First-principles data

Compound	Symmetry	Method	Remark	ΔE<sub>mix</sub> vs. R-3m RbWCl<sub>6</sub> and R-3m RbMoCl<sub>6</sub> [meV atom⁻¹]
Rb<sub>2</sub>MoWCl<sub>12</sub>	R-3m	r2SCAN meta-GGA	doubtful: the cells may be in different spin or electronic states, so their differences needn't come from the stated change	-21.00